DFT results

Compound & Symmetry & Method & DOS within ~0.2 eV of E$_F$ [states/eV per atom] & Average band velocity magnitude at E$_F$ [10⁵ m/s] & Direction-averaged ω$_p$ [eV] & Free-carrier plasma energy in the ab plane [eV] & ħω_p,c [eV] & Direction-averaged resistivity scaling figure of merit (ρ$_{0λ}$) [10⁻¹⁶ Ω m²] \\
\hline
rhombohedral Hf$_2$CP & R-3m & r2SCAN & 0.275 & 7.427 & 5.354 & 6.032 & 3.637 & 13.21 \\